CCCCC* → CCC* + C2* on Al/Sc-terminated Al3Sc(111)
functional: harmonic transition-state theory on RPBE//rev-vdW-DF2
remark: the surface itself rearranges
log10 k_f(200 °C) in s⁻¹: -2.5
log10 k_f(300 °C) in s⁻¹: 0.2
log10 k_f(400 °C) in s⁻¹: 2.1
base-10 logarithm of the per-site reverse rate constant in s⁻¹ at 300 °C and unit coverages: 0.7